Calculated properties

ωB97X-D3(BJ) predicts that the reactant adduct in the vapor-phase protolysis step MoI4 + H2O2 → Mo(OOH)I3 + HI (triplet state) has a separation of the hydrogen and iodine atoms between which the reaction forms a bond of 2.59 Å and a MBO(H–I) for the bond formed during the reaction of 0.08.